Simulation summary

We ran SevenNet-l3i5 (machine-learned potential) on ilmenite NaNbO3 (+2% (0001) biaxial strain) and found that its strain energy Es is 8.419 meV atom⁻¹ and its mean biaxial stress (tension positive) is 4.925 GPa.
We ran r2SCAN+D3(BJ) on CsRbLa2O4 (cesium rubidium lanthanum oxide) [#187] (+3% (0001) biaxial strain) and found that its strain energy Es is 21.16 meV atom⁻¹ and its mean biaxial stress (tension positive) is 5.398 GPa.